Computed values

## AgAl3 (C2/c)
PBEsol results
mean atomic volume: 16.3 A^3/atom